First-principles data

Compound  Symmetry  System  Method  Remark  Result
monoclinic HfO2  P21/c  Si on Hf's site next to W on Hf's site, net spin 2 μB at charge 0 and 1 μB at charge -1, in a metastable form at charge -1  r2SCAN meta-GGA  -  ΔQ (0/-1) 3.85 amu^½ Å; maximum ionic displacement between the 0 and -1 charge states 0.19 angstrom
alpha-Al2O3  R-3c  Re on Al's site, net spin 0 μB at charge +4 and 1 μB at charge +3  DD-r²SCAN  an unsure charge correction  ΔQ (+4/+3) 1.25 amu^½ Å; maximum ionic displacement between the +4 and +3 charge states 0.12 angstrom
ordered Hf0.5Zr0.5O2  Pc, no. 7  Fe_Hf center, net magnetization 5 μB (q = +1), 6 μB (q = 0)  HSE06 hybrid DFT  the same atoms are lower as another defect; the spin is unsure  ΔQ (+1/0) 2.84 amu^½ Å; maximum ionic displacement between the +1 and 0 charge states 0.23 angstrom
baddeleyite (ZrO2)  -  Cu_Zr center, net magnetization 1 μB (q = -2), 0 μB (q = -3)  r2SCAN meta-GGA  -  ΔQ (-2/-3) 2.57 amu^½ Å; maximum ionic displacement between the -2 and -3 charge states 0.29 angstrom
α-quartz SiO2  -  (Sn_Si + Al_Si) complex, net magnetization 0 μB (q = -1), 1 μB (q = -2)  HISS  the same atoms are lower as another defect; the pair isn't bound at some charges  ΔQ (-1/-2) 5.77 amu^½ Å; maximum ionic displacement between the -1 and -2 charge states 0.51 angstrom
wurtzite AlN  P63mc  vacancy of Al next to a vacancy of N, net spin 0 μB at charge +2 and 1 μB at charge +1  HSE06 hybrid DFT  the spin is unsure; may be a broken-symmetry spin state  ΔQ (+2/+1) 1.24 amu^½ Å; maximum ionic displacement between the +2 and +1 charge states 0.11 angstrom
4H-SiC  -  (Al_Si + Al_Si) complex, on two quasi-cubic Si lattice sites, total spin moment 2 μB in the 0 charge state and 1 μB in the -1 charge state, a metastable rather than ground state in the -1 charge state  DD-r²SCAN  the spin is unsure  ΔQ (0/-1) 0.36 amu^½ Å; maximum ionic displacement between the 0 and -1 charge states 0.03 angstrom